Simulation summary

Si, substitutional vanadium dopant, charge 0, spin 1/2, about D2d symmetry, nucleus: Si with 4 Si at 2.35 to 2.36 Å, 5.98 Å from the atom with the most spin, mean of 8 alike / HSE06 hybrid DFT (remark: the ground state is unsure; sensitive to the k-mesh; the isotropic part lacks core polarization) / principal ²⁹Si hyperfine value (smallest in size): 4.16 MHz / principal ²⁹Si hyperfine value (middle in size): 4.28 MHz / principal ²⁹Si hyperfine value (largest in size): 7.25 MHz